Simulation summary

When Hg3STeSe (space group P21) is calculated with HSE (remark: doubtful: it includes the strain energy of another functional's geometry), the energy of mixing from Hg3SSe2 and Hg3STe2 in the Cmc21 structure is 2.893 meV/atom.